We ran HSE06 on r2SCAN geometries on an In atom (neighbours O at 2.05, 2.07, 2.16 and 2.18 Å; nearest metal Ga at 3.03 Å; 2.17 Å from the defect) at an O vacancy (charge +1; the missing O was bonded to 1 In, 1 Ga and 1 Zn; nearest metals Ga at 1.7 Å, Zn at 2.1 Å, In at 2.2 Å, Zn at 2.8 Å and Zn at 3.0 Å) in amorphous InGaZnO₄ (a-InGaZnO₄) (remark: not checked against measurements; a learned potential made the glass; this method's Ga and In couplings were 30 to 70% too small in two measured radicals; the isotropic part lacks core polarization; this form is never the stable one in HSE06) and found that its isotropic hyperfine interaction with the indium-115 nucleus is 354 MHz, its ¹¹⁵In hyperfine coupling tensor principal component (smallest in magnitude) is 326 MHz, its principal ¹¹⁵In hyperfine coupling constant of intermediate magnitude is 334 MHz and its ¹¹⁵In hyperfine coupling tensor principal component (largest in magnitude) is 401 MHz.